Simulation summary

Ta2W3MoN6 [P3m1], +1% biaxial strain in the (11-20) plane / r2SCAN+rVV10 / density of states within about 0.4 eV of the Fermi level 0.605 states/eV per atom
orthorhombic Pd<sub>3</sub>NiSi<sub>8</sub> [Pmmm] / GGA-PBE / density of states within about 0.4 eV of the Fermi level 0.322 states/eV per atom
WTiMo2Te8 [#25] / rev-vdW-DF2 / density of states within about 0.4 eV of the Fermi level 0.445 states/eV per atom
Ti2C [Fd-3m], +3% biaxial strain in the (001) plane / MS2 / density of states within about 0.4 eV of the Fermi level 0.552 states/eV per atom
tetragonal NaNb<sub>4</sub>O<sub>5</sub>F [P4/mmm], biaxially strained by +2% in the (001) plane / AM05 / density of states within about 0.4 eV of the Fermi level 0.248 states/eV per atom
orthorhombic Co<sub>2</sub>P, biaxially strained by +2.4% in the (100) plane / DFT-LDA (remark: doubtful) / density of states within about 0.4 eV of the Fermi level 0.852 states/eV per atom
orthorhombic Sn<sub>2</sub>GeSiS<sub>8</sub> [Cmm2] / revPBE / density of states within about 0.4 eV of the Fermi level 0.186 states/eV per atom
B2 MnPd [Pm-3m] / SCAN / density of states within about 0.4 eV of the Fermi level 0.484 states/eV per atom
tetragonal Ti<sub>3</sub>TaNb<sub>4</sub>Ru<sub>8</sub> [P4mm] / GGA-PBE / density of states within about 0.4 eV of the Fermi level 0.789 states/eV per atom
ScRh6C2Se2 [Pm], +1% biaxial strain in the (010) plane / GGA-PBE / density of states within about 0.4 eV of the Fermi level 0.603 states/eV per atom
rhombohedral Ni<sub>2</sub>H [R-3m], spin-polarized, FM / DFT-LDA (remark: doubtful) / density of states within about 0.4 eV of the Fermi level 0.966 states/eV per atom / spin polarisation near the Fermi level -15.71 %
monoclinic AuCuSn<sub>2</sub> [C2/m], -3% strain applied along the [001] axis / SCAN / density of states within about 0.4 eV of the Fermi level 0.324 states/eV per atom / uniaxial stress, positive in tension -5.368 GPa
Si3Sb4 [P63/m], +1.5% uniaxial strain along [1-100] / GGA-PBEsol (remark: doubtful) / density of states within about 0.4 eV of the Fermi level 0.295 states/eV per atom
hexagonal TaNbC<sub>2</sub> [P-6] / GGA-PBE / density of states within about 0.4 eV of the Fermi level 0.519 states/eV per atom
SnGeGaSb3Te8 [Pm] / r²SCAN / density of states within about 0.4 eV of the Fermi level 0.309 states/eV per atom
monoclinic CoCuAl [Pm], at p = 2.5 GPa / GGA-PBE / density of states within about 0.4 eV of the Fermi level 0.819 states/eV per atom / spin polarisation near the Fermi level -39.48 % / largest spin moment on one atom 0.998 μB